r²SCAN+rVV10 predicts that CO adsorbed on bare β-Ga2O3(010) (coverage 0.73 per nm², intact) (remark: the surface is metastable, as it has a lower form; a bond of the surface opens) has an E$_{ads}$ (negative for stable adsorption) of -1.50 eV. rev-vdW-DF2 predicts that SiH$_2$ adsorbate on TiN(111) capped with a saturated NH layer in place of the next N layer (molecular adsorption, coverage 1.08 nm⁻²) (remark: not checked against measurements; an idealized termination) has an E$_{ads}$ (negative for stable adsorption) of -2.97 eV.